First-principles data

| compound | symmetry | case | functional | remark | lowest zone-center optical phonon frequency (negative if imaginary) [1/cm] |
|---|---|---|---|---|---|
| CuO | No. 186 | - | PBEsol | - | 66.58 |
| Ga3PAs2 | Imm2 | -2.25% uniaxial strain along [001], other dimensions held | PET-OMAD-S (machine-learned potential) | - | 68.72 |
| trigonal Se | No. 152 | under biaxial strain of +2% in the (0001) plane | MACE-MPA-0+D3(BJ) (machine-learned potential) | - | 79.66 |
| Ca<sub>4</sub>PBiO | No. 107 | - | PET-MAD-S 1.6 (machine-learned potential) | - | 81.25 |
| ordered GeS<sub>0.5</sub>Se<sub>1.5</sub> | No. 5 | - | PET-MAD-S 1.6 (machine-learned potential) | - | 60.73 |
| MnZnO<sub>2</sub> | No. 156 | - | rigid-ion Morse (force field) | not the ground state | 67.12 |
| BeLu2P2S | P-6m2 | - | PBE | - | 12.41 |
| NbSSe | - | 2D sheet | PBE | - | 151.4 |
| CaCNP | No. 160 | - | PBEsol | - | 143.8 |
| GaAs | - | biaxially strained by -3% in the (001) plane, cell otherwise fixed | MACE-MPA-0 (machine-learned potential) | - | 266.1 |
| Ca<sub>2</sub>TiSnO<sub>6</sub> | No. 123 | - | rigid-ion Morse (force field) | - | 72.52 |
| Cr<sub>3</sub>Pb | No. 223 | - | r2SCAN | doubtful | 50.48 |
| InTe | No. 140 | biaxially strained by +3% in the (001) plane, cell otherwise fixed | LDA | - | -49.09 |
| ordered In<sub>0.2</sub>Ga<sub>0.6</sub>Al<sub>0.2</sub>P | No. 160 | - | PET-OMat-S (machine-learned potential) | - | 46.94 |
| Pb<sub>2</sub>ZrSnO<sub>6</sub> | No. 107 | - | SevenNet-l3i5 (machine-learned potential) | - | -86.09 |
| ordered InP<sub>0.5</sub>As<sub>0.5</sub> | No. 115 | under biaxial strain of +2% in the (110) plane | PBE | - | 56.90 |